First-principles data

Calculations on In7N3As3Sb (Imm2) (-2.4% uniaxial strain parallel to [001]) with HSEsol yield a near-Fermi-level density of states (DOS, window half-width ≈ 0.4 eV) of 0.075 states/eV per atom, an E_strain of 1.253 meV/atom and an applied uniaxial stress (σ > 0 for tension) of -0.656 GPa.

Calculations on Zr6Ti4AgAu (I4/mmm) with r2SCAN+rVV10 yield a near-Fermi-level density of states (DOS, window half-width ≈ 0.4 eV) of 1.071 states/eV per atom.